* clean Mo(110) surface, surface Mo atom (bonded to 10 Mo, and to Cl of the adsorbate; level with the adsorbate-free surface's top heavy atom; one of 2 alike) beside reacted AlMe2Cl (split into C2H6Al (on Mo) and Cl (on Mo)), areal coverage of 0.89 per square nanometer: r2SCAN on r2SCAN+rVV10 geometries (remark: other products may be lower) ground-state q_Bader(Mo) 0.10 e, Q_Bader of Mo (final state, incl. core-hole charge) -0.32 e